Simulation summary

H-covered fcc Cu(111) with one adatom in each (1×1) surface unit cell in an ordered array, (1×1) slab / LAK + Boltzmann transport (remark: the same calculation in r2SCAN missed its lab check; the layer's order was imposed; the layer has no moiré or disorder to scatter from) / non-specularity 1 − p of electron scattering (0 if specular): 0.203 / resistivity size-effect coefficient per surface, Δρ × t, thick-film limit: 2.38 μΩ cm nm
MoOI3 on Mo(321) / rev-vdW-DF2 (remark: this method missed its lab check on binding energies; a pose with a barely broken bond is lower; some starts fell apart, so it may be short-lived) / ΔG_ads (harmonic approximation, 200 °C, 10 Pa): -5.95 eV / ΔG_ads (harmonic approximation, 300 °C, 10 Pa): -5.63 eV / ΔG_ads (harmonic approximation, 400 °C, 10 Pa): -5.32 eV
clean (110) surface of RuAl, Al atom (in C2H6Al; bonded to 2 C, and to 2 Ru of the surface) of reacted AlHMe2 (split into C2H6Al (on Ru) and H (on Ru)), adsorbed at an areal density of 1.00/nm² / RPBE ΔSCF on r²SCAN+rVV10 geometries (remark: its lab check passed, but had no case like this; its calibration, in a metal, may not carry over; other products may be lower) / Al 2p3/2 core-level binding energy (CLBE, Fermi-level reference, aligned to one measured peak): 72.68 eV
m-hafnium oxide, vanadium incorporated on the Hf sublattice, M_tot = 1 μ_B at q = 0, M_tot = 2 μ_B at q = -1 / HISS (remark: such values missed their lab check) / vertical PL energy, conduction band electron captured by the defect at q = 0: 2.66 eV / E_abs for electron photoemission to the conduction band from q = -1 (vertical): 5.14 eV
4H-silicon carbide in #186, Al incorporated on the C sublattice, 4H, hex. C site, net charge -1, 1E+20 defects/cc, excl. free-carrier scattering, orientation avg. / PBEsol (partly with r²SCAN force constants) + T-matrix and Boltzmann transport (remark: the same calculation in r2SCAN missed its lab check on dopants that give free carriers; the defect's scattering is probably a little low; from a small supercell, whose images affect the defect strongly) / kL (T = 200 K): 317 W/(m·K) / kL (T = 400 K): 133 W/(m·K) / kL (T = 600 K): 89.7 W/(m·K)
amorphous indium zinc oxide with an atomic In:Zn ratio of 1:3, O atom (neighbours Zn at 1.87 Å (which has 3 O), Zn at 2.00 Å (5 O), Zn at 2.01 Å (4 O), In at 2.26 Å (6 O); 3.16 Å from the defect) at an O vacancy (charge 0; the missing O was bonded to 1 In and 3 Zn; nearest metals Zn at 1.7 Å, Zn at 1.8 Å, In at 2.0 Å, Zn at 2.4 Å and In at 3.3 Å) / r2SCAN (remark: such values missed their lab check; a learned potential made the glass) / electric quadrupole coupling constant C_Q of the O-17 nucleus: -2.70 MHz / electric field gradient asymmetry parameter: 0.39
W_Al at the Σ3 (111)[1-10] STGB in CsCl-type IrAl, Al-site substitution at the loosest site, GB area per solute 0.62 nm² / r2SCAN (remark: not checked against measurements) / energy of the segregated solute minus that of the solute on a substitutional site in bulk IrAl: -2.98 eV
COS on bare C54-phase TiSi2(001), molecular adsorption, coverage 0.64 nm⁻² / optB88-vdW (remark: not checked against measurements; partly dissociated, with a bond stretched by over 18%; the thin slab distorts; the surface is metastable, as it has a lower form) / adsorption energy, negative when adsorption is favourable: -2.39 eV
polar orthorhombic (Pca21) Hf0.5Zr0.5O2 with Ge on 6.25% of the cation sites, zero stress, one Hf15Zr15Ge2O64 special quasirandom structure (SQS) / r2SCAN (remark: not checked against measurements) / average high-frequency dielectric constant ε∞: 4.82
surface dissociation step AlH(CH2CHCH2)* + * → Al(CH2CHCH2)* + H* on Al/Ni-terminated NiAl(110) / optB88-vdW//rev-vdW-DF2 (remark: the same calculation in rev-vdW-DF2 missed its lab check) / activation energy (Ea) relative to the adsorbed reactant state: 0.11 eV
Al–Br bond cleavage in Al(N(CH3)2)Br* to give Al(N(CH3)2)* and Br* on Al-terminated Al3Ta(110) / rev-vdW-DF2 / Al-Br bond length in the transition state (breaking bond): 3.55 angstrom / rigid-slab imaginary frequency at the first-order saddle point, given as a positive number: 31 cm-1 / net Bader charge of the adsorbate at the transition state: -0.98 e / ΔE_ZPE‡ for the forward reaction: -0.02 eV
otherwise H-covered Si(001)-2×1 with unrebonded SB steps, reaction SiH2Cl* + H* → SiH2* + HCl(g) (elimination from an adsorbed fragment; the group's Cl leaves with the other site's H) at two neighbouring atoms of a step's edge (Si-SiH2Cl and Si-H), 4.73 nm² cell / r²SCAN+rVV10 / transition-state interatomic distance of the Cl–H bond made in the reaction: 1.43 angstrom / d(Si–Cl) at the TS (bond cleaved): 3.82 angstrom / d(Si–H) at the TS (bond cleaved): 1.98 angstrom / lower bound on the magnitude of the imaginary frequency at the transition state: 37 cm-1
reaction TiCpCl2* + Al(CH3)2Cl2* → Ti(CH3)CpCl2* + Al(CH3)Cl2* on Al-terminated Al3Ti(110) / optB88-vdW//rev-vdW-DF2 (remark: the same calculation in rev-vdW-DF2 missed its lab check; only an estimate, as no saddle converged; further bonds break past the saddle) / E_act vs. separately adsorbed reactants: 1.86 eV
atomic N adsorbed on α-quartz SiO2(0001) with 9.7 geminal silanols per nm², coverage 0.70 per nm², reacted: NOH (with OH from the surface, on Si) / RPBE-D3//r²SCAN+rVV10 (remark: the same calculation in r2SCAN+rVV10 missed its lab check; other products may be lower) / E_ads for reactive adsorption from the gas phase (negative if exothermic): -1.16 eV
H2O adsorbed on the hydroxylated bixbyite Y2O3 (111) surface (3.1 bridging OH nm⁻²), molecular adsorption, coverage 0.52 nm⁻² / RPBE-D3//r²SCAN+rVV10 (remark: not checked against measurements; at best metastable, as a reacted form is lower in r2SCAN+rVV10; a bond of the surface opens) / adsorption energy, negative when adsorption is favourable: -0.91 eV
gas-phase reaction GaMe2(OAc) → GaMe2 + OAc / PBE0-D3(BJ) / interatomic distance from gallium to the oxygen atom of the leaving ligand in the reactant: 2.033 angstrom / overall Wiberg-Mayer bond order between the leaving ligand and the rest of the complex: 0.80 / Bader charge of the leaving ligand in the reactant: -0.71 e / vertical electronic dissociation energy (unrelaxed fragments): 499 kJ/mol